{"compound": "Nb₂S₃Se", "space_group": "P3m1, no. 156", "system": "neutral vacant sulfur site (VS) (site 1 of 3), 24-atom simulation cell, with respect to the elemental phases", "method": "PBE+D3(BJ)", "defect formation enthalpy ΔHf [eV]": 2.8}
{"compound": "Fe₄CoNi₃", "space_group": "Cmmm, no. 65", "system": "neutral antisite nickel on the iron sublattice (NiFe), 32-atom simulation cell, with respect to the elemental phases", "method": "MACE-MPA-0 (machine-learned potential)", "defect formation enthalpy ΔHf [eV]": -0.1}
{"compound": "GaAlS₃", "space_group": "P-1, no. 2", "system": "neutral vacant sulfur site (VS) (next to 1 Al and 2 Ga), 30-atom simulation cell, with respect to the elemental phases", "method": "GGA-PBE", "defect formation enthalpy ΔHf [eV]": 1.7}
{"compound": "Y₆InAlN₈", "space_group": "C2/m, no. 12", "system": "neutral interstitial lithium atom (Liᵢ), 32-atom simulation cell, with respect to the elemental phases", "method": "r²SCAN", "remark": "doubtful: it includes the strain energy of another functional's geometry", "defect formation enthalpy ΔHf [eV]": 3.0}
{"compound": "In₃Ga₂As₅", "space_group": "Cm, no. 8", "system": "neutral vacant indium site (VIn) (site 1 of 2), 30-atom simulation cell, with respect to the elemental phases", "method": "GGA-PBEsol", "defect formation enthalpy ΔHf [eV]": 3.0}
{"compound": "Mg₃ZnS₄", "space_group": "Cmmm, no. 65", "system": "neutral vacant sulfur site (VS) (next to 4 Mg and 2 Zn), 32-atom simulation cell, with respect to the elemental phases", "method": "GGA-PBEsol", "defect formation enthalpy ΔHf [eV]": 3.3}
{"compound": "BiSbTe₂", "space_group": "P3m1, no. 156", "system": "neutral antisite antimony on the tellurium sublattice (SbTe) (site 5 of 6), 36-atom simulation cell, with respect to the elemental phases", "method": "LDA", "remark": "doubtful", "defect formation enthalpy ΔHf [eV]": 0.8}
{"compound": "GeBiSb₃Te₇", "space_group": "P3m1, no. 156", "system": "neutral vacant tellurium site (VTe) (site 6 of 7), 36-atom simulation cell, with respect to the elemental phases", "method": "PET-OMat-S (machine-learned potential)", "remark": "doubtful: it includes the strain energy of another functional's geometry", "defect formation enthalpy ΔHf [eV]": 1.5}
{"compound": "TaNbP₂O₁₀", "space_group": "P4mm, no. 99", "system": "neutral antisite tantalum on the phosphorus sublattice (TaP), 28-atom simulation cell, with respect to the elemental phases", "method": "r²SCAN", "defect formation enthalpy ΔHf [eV]": -0.5}
{"compound": "titanium monosilicide", "space_group": "Cmmm, no. 65", "system": "neutral antisite silicon on the titanium sublattice (SiTi), in the silicon-rich limit, using a cell of 32 atoms", "method": "LDA", "remark": "doubtful: it includes the strain energy of another functional's geometry", "defect formation enthalpy ΔHf [eV]": 0.2}
{"compound": "orthorhombic barium disilicide", "system": "neutral interstitial silicon (Siᵢ), in the barium-rich limit, using a cell of 24 atoms", "method": "MACE-MPA-0 (machine-learned potential)", "defect formation enthalpy ΔHf [eV]": 1.7}
{"compound": "Fe2PtPd", "space_group": "I4/mmm", "system": "neutral Pt vacancy, 32-atom cell, from the pure elements", "method": "SevenNet-l3i5 (machine-learned potential)", "defect formation enthalpy ΔHf [eV]": 2.5}
{"compound": "Ti₂TaNbAl₁₂", "space_group": "Pmmm, no. 47", "system": "neutral antisite tantalum on the aluminum sublattice (TaAl) (site 1 of 6), 32-atom simulation cell, with respect to the elemental phases", "method": "r2SCAN+rVV10", "remark": "doubtful: it includes the strain energy of another functional's geometry", "defect formation enthalpy ΔHf [eV]": 0.9}
{"compound": "Mg3ZnO4", "space_group": "P4/mmm", "system": "neutral O vacancy (site 3 of 3), under +1.6% of biaxial strain in the (001) plane, 32-atom cell, from the pure elements", "method": "GGA-PBE", "defect formation enthalpy ΔHf [eV]": 5.3}
{"compound": "15R-SiC", "space_group": "R3m", "system": "neutral Si-on-C antisite (site 5 of 5), 40-atom cell, Si-rich", "method": "PET-OMat-S (machine-learned potential)", "defect formation enthalpy ΔHf [eV]": 3.9}
{"compound": "MgNi₄S₈", "space_group": "R-3m, no. 166", "system": "neutral vacant sulfur site (VS) (3-fold site), 26-atom simulation cell, with respect to the elemental phases", "method": "PET-OMat-S (machine-learned potential)", "defect formation enthalpy ΔHf [eV]": 0.3}
{"compound": "GeSi₃", "space_group": "Amm2, no. 38", "system": "neutral vacant silicon site (VSi) (next to 4 Si), biaxially strained by +0.75% in the (11-20) plane, supercell of 32 atoms, germanium-rich", "method": "GGA-PBE", "remark": "doubtful: it includes the strain energy of another functional's geometry", "defect formation enthalpy ΔHf [eV]": 3.1}
{"compound": "hafnium silicon selenide", "space_group": "P4/nmm, no. 129", "system": "neutral antisite silicon on the selenium sublattice (SiSe), -1% biaxial (001) strain, 24-atom supercell, elemental reference states", "method": "GGA-PBEsol", "defect formation enthalpy ΔHf [eV]": 2.3}
{"compound": "Ge₃Si₃N₈", "space_group": "R3, no. 146", "system": "neutral vacant germanium site (VGe), 28-atom simulation cell, with respect to the elemental phases", "method": "r²SCAN", "remark": "doubtful: it includes the strain energy of another functional's geometry", "defect formation enthalpy ΔHf [eV]": 8.1}
{"compound": "CdZnC₄N₄S₄", "space_group": "I-4, no. 82", "system": "neutral vacant nitrogen site (VN), 28-atom simulation cell, with respect to the elemental phases", "method": "GGA-PBE", "remark": "doubtful: it includes the strain energy of another functional's geometry", "defect formation enthalpy ΔHf [eV]": 2.7}
{"compound": "GeSi₁₅", "space_group": "Cm, no. 8", "system": "neutral vacant silicon site (VSi) (site 8 of 15), in the silicon-rich limit, using a cell of 48 atoms", "method": "MS2", "remark": "doubtful: it includes the strain energy of another functional's geometry", "defect formation enthalpy ΔHf [eV]": 3.5}
{"compound": "Na₂ThF₆", "space_group": "P-62m, no. 189", "system": "neutral interstitial oxygen atom (Oᵢ), 27-atom simulation cell, with respect to the elemental phases", "method": "GGA-PBEsol", "defect formation enthalpy ΔHf [eV]": 2.4}
{"compound": "Pd", "space_group": "Fm-3m", "system": "neutral H interstitial, 27-atom cell, from the pure elements", "method": "GGA-PBEsol", "defect formation enthalpy ΔHf [eV]": -0.3}
{"compound": "B2 AuZn", "space_group": "Pm-3m", "system": "neutral Au vacancy, 32-atom cell, Zn-rich", "method": "GGA-PBEsol", "defect formation enthalpy ΔHf [eV]": 0.2}
{"compound": "ThRu₂Ge₂", "space_group": "I4/mmm, no. 139", "system": "neutral antisite ruthenium on the thorium sublattice (RuTh), 25-atom simulation cell, with respect to the elemental phases", "method": "rVV10", "remark": "doubtful: it includes the strain energy of another functional's geometry", "defect formation enthalpy ΔHf [eV]": 4.6}
{"compound": "TiCuAl₄", "space_group": "I-4m2, no. 119", "system": "neutral interstitial nitrogen atom (Nᵢ), 24-atom simulation cell, with respect to the elemental phases", "method": "LDA", "defect formation enthalpy ΔHf [eV]": -0.9}
{"compound": "MgZnSe₂", "space_group": "P3m1, no. 156", "system": "neutral antisite zinc on the magnesium sublattice (ZnMg) (site 2 of 3), 36-atom simulation cell, with respect to the elemental phases", "method": "MACE-MPA-0+D3(BJ) (machine-learned potential)", "defect formation enthalpy ΔHf [eV]": 1.1}
{"compound": "In3NPAs", "space_group": "P3m1", "system": "neutral P vacancy, 24-atom cell, from the pure elements", "method": "MACE-MPA-0 (machine-learned potential)", "defect formation enthalpy ΔHf [eV]": 1.6}
{"compound": "MgZn₃O₄", "space_group": "P3m1, no. 156", "system": "neutral vacant zinc site (VZn) (site 1 of 3), 32-atom simulation cell, with respect to the elemental phases", "method": "GGA-PBEsol", "defect formation enthalpy ΔHf [eV]": 5.6}
{"compound": "Ta₂Nb₄C₃", "space_group": "C2/m, no. 12", "system": "neutral vacant niobium site (VNb) (site 2 of 2), 27-atom simulation cell, with respect to the elemental phases", "method": "GGA-PBEsol", "defect formation enthalpy ΔHf [eV]": 5.4}
{"compound": "BaAu₂", "space_group": "P6/mmm, no. 191", "system": "neutral vacant barium site (VBa), in the barium-rich limit, using a cell of 36 atoms", "method": "GGA-PBEsol", "defect formation enthalpy ΔHf [eV]": 3.5}
{"compound": "SiGe₅N₈", "space_group": "Pm, no. 6", "system": "neutral vacant nitrogen site (VN) (site 6 of 8), 28-atom simulation cell, with respect to the elemental phases", "method": "GGA-PBE", "remark": "doubtful: it includes the strain energy of another functional's geometry", "defect formation enthalpy ΔHf [eV]": 2.6}